{"compound": "the reaction N2H4* → NH2NH* + H* on Ru(10-15) precovered with 1.2 chd per nm²", "system": "1.69 nm² cell, chd: 1,3-cyclohexadiene", "method": "r2SCAN+rVV10//rev-vdW-DF2", "remark": "the same calculation in rev-vdW-DF2 missed its lab check on clean surfaces' barriers; any barrier to entering the layer is left out", "transition-state energy relative to the gas-phase reactant [eV]": -1.07}
{"compound": "MoO2Br–Br bond-breaking step MoO2Br2* → MoO2Br* + Br* on Si-terminated Mo3Si(110) with 3.7 N(CH3)2 nm⁻² preadsorbed", "system": "1.35 nm² cell", "method": "RPBE//rev-vdW-DF2", "remark": "the barrier may be too high, as the path starts above the reactants' lowest state; the layer rearranges into a higher form than its reference, and a lower one may exist; the search may have missed a lower arrangement of the layer", "transition-state energy relative to the gas-phase reactant [eV]": 0.74, "difference in gas-referenced transition-state energy between the covered and clean surfaces (covered − clean) [eV]": 1.80}
{"compound": "the reaction Mo(N(CH3)2)4* → Mo(CH3NCH2)(N(CH3)2)3* + H* on Mo(321) precovered with 6.6 CO per nm²", "system": "1.67 nm² cell", "method": "optB88-vdW//rev-vdW-DF2", "remark": "the same calculation in rev-vdW-DF2 missed its lab check on clean surfaces' barriers", "transition-state energy relative to the gas-phase reactant [eV]": -2.49, "difference in gas-referenced transition-state energy between the covered and clean surfaces (covered − clean) [eV]": 1.25}
{"compound": "the reaction CH3CH(CH3)OH* → CH3CH(CH2)OH* + H* on Rh(111) precovered with 1.3 hfac per nm²", "system": "1.57 nm² cell, hfac: hexafluoroacetylacetonate", "method": "RPBE//rev-vdW-DF2", "remark": "any barrier to entering the layer is left out", "transition-state energy relative to the gas-phase reactant [eV]": 0.62}
{"compound": "bromine transfer from adsorbed SiBr2Cl2 to the Si-terminated HfSi(210) surface (b < c < a setting) to form adsorbed SiBrCl2", "method": "RPBE//rev-vdW-DF2", "transition-state energy relative to the gas-phase reactant [eV]": 0.43}
{"compound": "the reaction Al(CH3)2Cl* → Al(CH3)2* + Cl* on Al-terminated RuAl(100) precovered with 1.9 PF3 per nm²", "system": "1.07 nm² cell", "method": "RPBE//rev-vdW-DF2", "transition-state energy relative to the gas-phase reactant [eV]": -0.44, "difference in gas-referenced transition-state energy between the covered and clean surfaces (covered − clean) [eV]": -0.03}
{"compound": "reaction Ir(EtCp)(cod)* → Ir(cyclo[CCH2CH2CHCHCH2CH2CH])(EtCp)* + H* on Ir(211) precovered with 5.5 H per nm²", "system": "1.82 nm² cell, cod: 1,5-cyclooctadiene", "method": "RPBE//rev-vdW-DF2", "remark": "the barrier may be far too high, as the path may not begin at the reactant's lowest pose; any barrier to entering the layer is left out", "transition-state energy relative to the gas-phase reactant [eV]": 1.56}
{"compound": "transfer of one chlorine atom from AlCl3* to the surface, leaving AlCl2*, on F-modified IrAl(110) (Al/Ir-terminated, 9.8 preadsorbed F/nm²)", "system": "1.02 nm² cell", "method": "RPBE//rev-vdW-DF2", "remark": "the layer has a lower arrangement that the search missed; the surface itself rearranges; counts from the reactant's rearranged layer; the search may have missed a lower arrangement of the layer; may include a further rebuilding of the surface; any barrier to entering the layer is left out", "transition-state energy relative to the gas-phase reactant [eV]": -0.79}